First-principles data

GGA-PBEsol predicts that the (100) face of Sc2Ti2Sn2O (space group I4/mmm) (8.2 Å thick layer) has a surface energy of 1.53 J/m². rev-vdW-DF2 predicts that the (100) surface of Sr2HfS4 (space group Pbam) (10.9 Å film) (remark: doubtful: it includes the strain energy of another functional's geometry) has a surface energy of 1.02 J/m². HSE gives the (010) face of InGa4As4Sb (space group Cm) (4.1 Å thick layer) a surface energy of 0.46 J/m². LDA predicts that the (110) face of Ti3MoRh2 (space group P4/mmm) (4.4 Å thick layer) (remark: doubtful: it includes the strain energy of another functional's geometry) has a surface energy of 2.54 J/m². rMS-RPBEl gives the (100) surface of LaNiCuAl2 (space group P4/nmm) (6.3 Å film) (remark: doubtful: it includes the strain energy of another functional's geometry) a surface energy of 1.29 J/m². GGA-PBEsol predicts that the (11-20) face of La2IrAg (space group R-3m) (4.2 Å thick layer) has a surface energy of 0.95 J/m². LDA predicts that the (001) face of SrCa2Te3 (space group Immm) (13.6 Å thick layer) has a surface energy of 0.79 J/m². r²SCAN predicts that the (101) surface of Ta6Mo (space group I4/mmm) (9.6 Å film) has a surface energy of 2.92 J/m².